Computed values

According to r2SCAN+rVV10, monoclinic RhI₂Br (C2/m) has a mean Bader atomic volume of rhodium of 15.7 Å³, a mean Bader atomic volume of iodine of 37.3 Å³ and a mean Bader atomic volume of bromine of 32.2 Å³.
At the DFT (r2SCAN) level, monoclinic Re₂SrBa₂N₆ (C2/m) shows a mean Bader atomic volume of barium of 26.1 Å³, a mean Bader atomic volume of strontium of 17.4 Å³, a mean Bader atomic volume of rhenium of 16.0 Å³ and a mean Bader atomic volume of nitrogen of 18.7 Å³.
According to r2SCAN+rVV10, orthorhombic AuBa₂As₃ (Fmmm) has a mean Bader atomic volume of barium of 27.1 Å³, a mean Bader atomic volume of gold of 28.0 Å³ and a mean Bader atomic volume of arsenic of 28.6 Å³.
According to DFT (r2SCAN), monoclinic Pt₅Rh₅Co₂ (C2/m) has a mean Bader atomic volume of cobalt of 9.9 Å³, a mean Bader atomic volume of rhodium of 13.8 Å³ and a mean Bader atomic volume of platinum of 16.1 Å³.
At the DFT (r2SCAN) level, monoclinic InCu₃K₂F₁₂ (C2/m) shows a mean Bader atomic volume of potassium of 22.0 Å³, a mean Bader atomic volume of copper of 8.5 Å³, a mean Bader atomic volume of indium of 11.4 Å³ and a mean Bader atomic volume of fluorine of 14.9 Å³.
According to DFT (r2SCAN), rhombohedral Au₆Pd₁₂Hf (R-3) has a mean Bader atomic volume of hafnium of 12.2 Å³, a mean Bader atomic volume of palladium of 15.5 Å³ and a mean Bader atomic volume of gold of 17.3 Å³.
At the DFT (r2SCAN) level, monoclinic Ga₃Ag₂ (C2/c) shows a mean Bader atomic volume of silver of 19.6 Å³ and a mean Bader atomic volume of gallium of 17.6 Å³.
According to r2SCAN+rVV10, orthorhombic C₄H₁₆Cl₆N₂Ti (Pnnm) has a mean Bader atomic volume of nitrogen of 10.2 Å³, a mean Bader atomic volume of hydrogen of 5.4 Å³, a mean Bader atomic volume of titanium of 8.2 Å³, a mean Bader atomic volume of carbon of 9.7 Å³ and a mean Bader atomic volume of chlorine of 31.3 Å³.
At the DFT (r2SCAN) level, rhombohedral Cr₈Mn₃AgS₁₆ (R3m) shows a mean Bader atomic volume of silver of 20.6 Å³, a mean Bader atomic volume of manganese of 13.9 Å³, a mean Bader atomic volume of chromium of 9.8 Å³ and a mean Bader atomic volume of sulfur of 23.7 Å³.
At the r2SCAN+rVV10 level, Ba2AgZn3Sb4 (P-4m2) shows a mean Bader atomic volume of barium of 27.4 Å³, a mean Bader atomic volume of silver of 22.7 Å³, a mean Bader atomic volume of zinc of 17.7 Å³ and a mean Bader atomic volume of antimony of 32.9 Å³.
According to r2SCAN+rVV10, rhombohedral SnK₄Cl₆ (R-3c) has a mean Bader atomic volume of potassium of 21.5 Å³, a mean Bader atomic volume of tin of 20.8 Å³ and a mean Bader atomic volume of chlorine of 35.0 Å³.
At the r2SCAN+U level, rhombohedral MnMgLi₂F₆ (R3) shows a mean Bader atomic volume of lithium of 3.0 Å³, a mean Bader atomic volume of magnesium of 4.5 Å³, a mean Bader atomic volume of manganese of 9.9 Å³ and a mean Bader atomic volume of fluorine of 14.0 Å³.
According to DFT (r2SCAN), orthorhombic In₅AgSc₂ (Pbam) has a mean Bader atomic volume of scandium of 12.8 Å³, a mean Bader atomic volume of silver of 22.4 Å³ and a mean Bader atomic volume of indium of 25.0 Å³.
At the DFT (r2SCAN) level, tetragonal Al₈IrZr₂ (P4/mmm) shows a mean Bader atomic volume of zirconium of 16.4 Å³, a mean Bader atomic volume of iridium of 39.7 Å³ and a mean Bader atomic volume of aluminum of 14.4 Å³.
At the r2SCAN+rVV10 level, tetragonal NdTeCl (P4/nmm) shows a mean Bader atomic volume of neodymium of 19.6 Å³, a mean Bader atomic volume of tellurium of 38.6 Å³ and a mean Bader atomic volume of chlorine of 23.0 Å³.
According to DFT (r2SCAN), trigonal ErLi₃As₂ (P-3m1) has a mean Bader atomic volume of lithium of 3.5 Å³, a mean Bader atomic volume of erbium of 16.4 Å³ and a mean Bader atomic volume of arsenic of 37.8 Å³.
At the r2SCAN+rVV10 level, tetragonal SnTl₄Te₃ (I4/mcm) shows a mean Bader atomic volume of thallium of 28.4 Å³, a mean Bader atomic volume of tin of 26.5 Å³ and a mean Bader atomic volume of tellurium of 37.9 Å³.
According to DFT (r2SCAN), Sc11Ag4In9 (Cmmm) has a mean Bader atomic volume of scandium of 13.0 Å³, a mean Bader atomic volume of silver of 25.7 Å³ and a mean Bader atomic volume of indium of 30.2 Å³.
According to DFT (r2SCAN), cubic Al₇Ni₁₆Sc₆ (Fm-3m) has a mean Bader atomic volume of scandium of 11.5 Å³, a mean Bader atomic volume of nickel of 17.3 Å³ and a mean Bader atomic volume of aluminum of 6.7 Å³.
According to DFT (r2SCAN), tetragonal Pd₂YbAs₂ (I4/mmm) has a mean Bader atomic volume of ytterbium of 16.7 Å³, a mean Bader atomic volume of palladium of 18.4 Å³ and a mean Bader atomic volume of arsenic of 19.7 Å³.
At the DFT (r2SCAN) level, orthorhombic AuPd₂ (Immm) shows a mean Bader atomic volume of palladium of 15.1 Å³ and a mean Bader atomic volume of gold of 17.1 Å³.
At the DFT (r2SCAN) level, Hf3Zn2 (P4/mmm) shows a mean Bader atomic volume of hafnium of 18.5 Å³ and a mean Bader atomic volume of zinc of 18.9 Å³.
At the r2SCAN+rVV10 level, tetragonal C₁₀H₆Br₄Cl₂HgN₂ (P-4b2) shows a mean Bader atomic volume of mercury of 19.0 Å³, a mean Bader atomic volume of carbon of 10.0 Å³, a mean Bader atomic volume of nitrogen of 13.4 Å³, a mean Bader atomic volume of hydrogen of 5.5 Å³, a mean Bader atomic volume of bromine of 35.0 Å³ and a mean Bader atomic volume of chlorine of 29.2 Å³.
At the DFT (r2SCAN) level, orthorhombic In₂PtSc₃ (Cmmm) shows a mean Bader atomic volume of scandium of 12.1 Å³, a mean Bader atomic volume of platinum of 30.6 Å³ and a mean Bader atomic volume of indium of 29.1 Å³.
At the r2SCAN+U level, orthorhombic Cr₂MnSbO₈ (Cmmm) shows a mean Bader atomic volume of manganese of 6.7 Å³, a mean Bader atomic volume of chromium of 7.2 Å³, a mean Bader atomic volume of antimony of 8.8 Å³ and a mean Bader atomic volume of oxygen of 11.4 Å³.
At the DFT (r2SCAN) level, rhombohedral TlK₆F₁₂ (R-3) shows a mean Bader atomic volume of potassium of 19.5 Å³, a mean Bader atomic volume of thallium of 15.5 Å³ and a mean Bader atomic volume of fluorine of 17.3 Å³.
According to DFT (r2SCAN), YNi2Al3 (P6/mmm) has a mean Bader atomic volume of yttrium of 15.4 Å³, a mean Bader atomic volume of nickel of 22.2 Å³ and a mean Bader atomic volume of aluminum of 11.4 Å³.
At the DFT (r2SCAN) level, orthorhombic ZnAu₂AgCa₂ (Ibam) shows a mean Bader atomic volume of calcium of 14.6 Å³, a mean Bader atomic volume of silver of 20.9 Å³, a mean Bader atomic volume of gold of 33.8 Å³ and a mean Bader atomic volume of zinc of 15.9 Å³.
At the DFT (r2SCAN) level, monoclinic Ir₂TiSr₆O₁₂ (C2/m) shows a mean Bader atomic volume of strontium of 16.3 Å³, a mean Bader atomic volume of titanium of 6.7 Å³, a mean Bader atomic volume of iridium of 11.4 Å³ and a mean Bader atomic volume of oxygen of 13.4 Å³.
According to DFT (r2SCAN), tetragonal Cd₂Au₄La (I4/mmm) has a mean Bader atomic volume of lanthanum of 21.1 Å³, a mean Bader atomic volume of gold of 22.7 Å³ and a mean Bader atomic volume of cadmium of 16.8 Å³.
At the r2SCAN+rVV10 level, monoclinic GaTl₂NaBr₄ (P2/m) shows a mean Bader atomic volume of sodium of 10.0 Å³, a mean Bader atomic volume of thallium of 32.2 Å³, a mean Bader atomic volume of gallium of 23.6 Å³ and a mean Bader atomic volume of bromine of 38.9 Å³.
According to DFT (r2SCAN), tetragonal MgLaCa (P4/nmm) has a mean Bader atomic volume of calcium of 22.4 Å³, a mean Bader atomic volume of lanthanum of 35.5 Å³ and a mean Bader atomic volume of magnesium of 45.3 Å³.